Ca3Se2S in #71, at 300 K | r²SCAN+rVV10 | frequency below which heat is carried in 100 nm grains (50%): 98 cm-1 | frequency below which heat is carried in 100 nm grains (90%): 167 cm-1